Computed values

| Crystal | Case | Theory | Remark | Vacuum potential energy step change from the unmodified surface, relative to the deep-slab potential [eV] |
|---|---|---|---|---|
| initially bare (10$\bar{1}$0) surface of GaN after replacing 4.1 N per nm² with 3 Br each | 0.99 nm² cell | RPBE//r2SCAN+rVV10 | a rebuilt layer, which a real surface needn't reach | 1.18 |
| rearranged form of fluorinated α-Al2O3(1-102), with terminal F and bridging F, after replacing 1.6 O per nm² by 2 F each | 1.22 nm² cell | RPBE//r2SCAN+rVV10 | a rebuilt layer, which a real surface needn't reach | 1.05 |
| diamond(100)-(2×1), with one H on each dimer atom, after replacing 11.9 H per nm² by F | 1.01 nm² cell | rev-vdW-DF2//r2SCAN+rVV10 | r2SCAN+rVV10 missed its lab check on level shifts | 3.20 |
| initially unpassivated 4H-SiC(11$\bar{2}$0) with 11.2 nm⁻² adsorbed Cl | 1.07 nm² cell | RPBE//r2SCAN+rVV10 | a rebuilt layer, which a real surface needn't reach; r2SCAN+rVV10 missed its lab check on level shifts | 0.11 |
| previously adsorbate-free (001) face of monoclinic-phase WO$_3$ in which 2.8 oxygen atoms per nm² have been exchanged for sulfur | 1.08 nm² cell | HSE06//r2SCAN+rVV10 | - | -0.71 |
| a rearranged form of bare β-Si3N4(0001), after adsorbing 2.7 HF per nm² | 1.50 nm² cell | RPBE//r2SCAN+rVV10 | a rebuilt layer, which a real surface needn't reach | -0.44 |